Calculated properties

When a substitutional Pt dopant (14-fold site) in ω-titanium (substitution level 1/36) is calculated with HSE06 hybrid DFT, the energy of substitution is -1.3 eV.